Computed values

Ni₆In₂C [Fm-3m], neutral C self-interstitial, 36-atom cell, from the pure elements / PET-OMat-S (machine-learned potential) / E_f: 0.91 eV
La₂PdCu₃Al₄ [P-4m2], neutral missing Cu atom (4-fold site), 40-atom cell, from the pure elements / r2SCAN+SOC / E_f: 0.85 eV
Mg₃Cd₅Se₈ [Pm], neutral missing Se atom (site 2 of 6), 32-atom cell, from the pure elements / PET-OMat-S (machine-learned potential) / E_f: 2.80 eV
ZnIn₆GeN₈ [Pm], neutral missing In atom (site 6 of 6), 32-atom cell, from the pure elements / r2SCAN meta-GGA / E_f: 6.04 eV
Zr4Sn2CN [P-3m1], neutral Zr vacancy (next to 3 N), 32-atom cell, from the pure elements / N12 (remark: doubtful: it includes the strain energy of another functional's geometry) / E_f: 3.12 eV
HfPd₄In₃ [I4/mmm], neutral Pd on the Hf site, 32-atom cell, from the pure elements / HSE06 hybrid DFT (remark: doubtful: it includes the strain energy of another functional's geometry) / E_f: 0.92 eV
Pb₈SSe₆Te [Cmmm], neutral missing Pb atom (next to 1 S and 5 Se), 32-atom cell, from the pure elements / DFT-LDA (remark: doubtful: it includes the strain energy of another functional's geometry) / E_f: 2.55 eV
In₇AlSb₈ [Amm2], neutral missing In atom (site 2 of 4), 32-atom cell, from the pure elements / DFT (PBEsol) / E_f: 2.09 eV
Y₃PtPd₂In₃ [P31m], neutral missing Y atom, 27-atom cell, from the pure elements / DFT (PBEsol) / E_f: 3.32 eV
Ba₃As₂P [P-62m], neutral H at an interstitial site, 36-atom cell, from the pure elements / r2SCAN+D3(BJ) / E_f: 0.63 eV
Ti₃InN₂ [P6₃/mmc], neutral Ti on the In site, 48-atom cell, from the pure elements / HSE06 hybrid DFT (remark: doubtful: it includes the strain energy of another functional's geometry) / E_f: 0.10 eV
Pb8Se3Te5 [P2/m], neutral Se interstitial, 32-atom cell, from the pure elements / rev-vdW-DF2 / E_f: 1.60 eV
In4P3As [Pm], neutral In vacancy (site 8 of 8), 32-atom cell, from the pure elements / r2SCAN+rVV10+SOC (remark: doubtful: it includes the strain energy of another functional's geometry) / E_f: 4.26 eV
Mg₂Ni₃B [R-3m], neutral missing Ni atom, 24-atom cell, from the pure elements / DFT-LDA (remark: doubtful: it includes the strain energy of another functional's geometry) / E_f: 1.96 eV
Sc₃InGaN₅ [R3m], neutral missing N atom (site 4 of 5), 40-atom cell, from the pure elements / WC (remark: doubtful: it includes the strain energy of another functional's geometry) / E_f: 2.91 eV
InGaN₂ [Pc], neutral H at an interstitial site, 32-atom cell, from the pure elements / PET-OMat-S+D3(BJ) (machine-learned potential) / E_f: 0.83 eV
InSbCl6 [P312], neutral O interstitial, 24-atom cell, from the pure elements / r2SCAN+D3(BJ)-ATM (remark: doubtful: it includes the strain energy of another functional's geometry) / E_f: 0.59 eV
Fe₆Pt₅Ni [Immm], neutral missing Fe atom (next to 4 Fe, 2 Ni and 6 Pt), 36-atom cell, from the pure elements / MACE-MPA-0 (machine-learned potential) / E_f: 1.44 eV
Cd4HgS2Se3 [P1], neutral Hg interstitial, 30-atom cell, from the pure elements / PET-OMat-S (machine-learned potential) / E_f: 1.90 eV
In6P2As3Sb [P3m1], neutral In vacancy (site 2 of 6), 36-atom cell, from the pure elements / MACE-MPA-0 (machine-learned potential) / E_f: 1.58 eV
Pd5CuGa6 [C2/m], neutral Pd vacancy (site 2 of 3), 36-atom cell, from the pure elements / r2SCAN meta-GGA / E_f: 0.89 eV
Ca₂Rh₃PtSn₄ [P-4m2], neutral missing Ca atom, 30-atom cell, from the pure elements / r2SCAN meta-GGA / E_f: 3.22 eV
LaNi₂Si₂ [P4/nmm], neutral Si on the Ni site (4-fold site), 30-atom cell, from the pure elements / DFT (PBEsol) / E_f: -0.03 eV
SnGe₁₂Si₃ [P3m1], neutral missing Si atom (site 3 of 3), 64-atom cell, from the pure elements / DFT-LDA (remark: doubtful) / E_f: 2.05 eV